Computed values

Sr2Pd3Sb (R-3m) by DFT-r2SCAN => ε2^inter(0.5 eV) 52, ε2^inter(0.75 eV) 46, ε2^inter(1 eV) 41, ε2^inter(1.25 eV) 20, ε2^inter(1.5 eV) 13, ε2^inter(2 eV) 12
hexagonal HfTiCSe (P6₃mc) by DFT-r2SCAN => DOS at the Fermi level (SOC included) 0.23 per eV per atom
orthorhombic In₈GaBi₂ (Immm) by DFT-r2SCAN => average Bader volume per In atom 26.7 Å^3, average Bader volume per Ga atom 21.8 Å^3, average Bader volume per Bi atom 34.5 Å^3
Sc2TiRh3 (P4/mmm) by DFT-r2SCAN => λ_dip (reflectance) 510 nm, reflectance R(λ_dip) 37 %
triclinic Ba₂Sr₈Pd (P-1) by DFT-r2SCAN => C11 22.2 GPa, C12 4.4 GPa, C13 7.3 GPa, C22 27.6 GPa, C23 4.3 GPa, C33 24.1 GPa
rhombohedral Y₄MgZn₂Al (R-3m) by DFT-r2SCAN => average interband dielectric loss factor ε″ over the 800–2500 nm band 14
orthorhombic Hf₃Ru₄P₄ (Immm) by DFT-r2SCAN => heat of formation -1.00 eV/atom
Mn5SnBr12 (C2/m) by r²SCAN+U+rVV10 => electron m* (∥ b) 1.1 m_e, me* along a 1.2 m_e
hexagonal AgF₃ (P6₁22) by DFT-r2SCAN => in-plane (ab) electron effective mass 2.0 m_e, electron mass parallel to the c-axis 1.2 m_e
TlAuThTe3 (Cmcm) by DFT-HSE06 => calculated Eg 1.54 eV
orthorhombic La₂CuGaSe₅ (Cmc2₁) by DFT-HSE06 => calculated Eg 1.40 eV
tetragonal BiF₅ (I4/m) by r²SCAN+rVV10 => ∂Eg/∂p -45.4 meV/GPa, calculated bandgap volume deformation potential αV 1.01 eV, calculated volume deformation potential of the minimum direct band gap 1.67 eV, bulk modulus (K) 22.1 GPa